| Formula | Symmetry | Case | Theory | Remark | Result |
|---|---|---|---|---|---|
| Bi2TeSeS | C2/m | - | rev-vdW-DF2 | - | cell volume per atom 30 Å3/atom |
| HfSn2PtSe8 | Cm | freestanding sheet, number of layers: 1 | HSE06+D3 | - | calculated direct gap Eg,dir 1.878 eV |
| CoAl2TeO8 | Cmmm | - | DFT (r2SCAN) | - | largest atomic spin magnetic moment 0.655 Bohr magnetons |
| Zr3Ta4C7 | P1 | neutral point defect V_Ta (site 3 of 4), 42-atom supercell | DFT-LDA | - | density of states N(E) averaged over approximately EF ± 0.4 eV 0.263 states/eV per atom |
| YFe6Si6 | P6/mmm | (10-11)-oriented surface, film 3.7 angstroms in thickness | DFT (r2SCAN) | - | density of states N(E) averaged over approximately EF ± 0.2 eV 0.413 states/eV per atom; spin polarization around the Fermi energy -17.13 %; largest atomic spin magnetic moment 2.723 Bohr magnetons |
| Mg2AuAg | Fm-3m | point defect Cd_Mg, substituted fraction x = 1/16 | MS0 | - | density of states N(E) averaged over approximately EF ± 0.4 eV 0.264 states/eV per atom |
| CoPtZn2 | Fm-3m | (110) surface, 6.2 Å film | hybrid DFT (HSE06) | doubtful | spin polarization around the Fermi energy -1.52 % |
| LuScInF7 | Immm | - | DFT (r2SCAN) | - | onset energy of strong light absorption (abs. coeff. 10/μm) 4.798 eV; reflectance R at λ = 589 nm 6.799 %; real part of the complex refractive index at 589 nm 1.705; extinction coefficient at 589 nm 0.000; real part of the complex refractive index at 193 nm 1.026; extinction coefficient at 193 nm 0.540 |
| delta-Pd2Al3 | - | point defect Pb_Pd, dopant: Pb, 8.33% | hybrid DFT (HSE06) | - | density of states N(E) averaged over approximately EF ± 0.4 eV 0.168 states/eV per atom |
| NbSn2S4Se2 | C2/m | freestanding sheet, number of layers: 1 | TM | - | E_vac − EF 5.5 eV |
| CrCo5As | P4/mmm | neutral As-on-Co antisite (12-fold site), 28-atom cell, from the pure elements | PET-OMat-S (machine-learned potential) | - | formation energy E_f 0.1 eV |
| spinel CdAl2O4 | - | - | sX-LDA | - | calculated Eg 4.3 eV |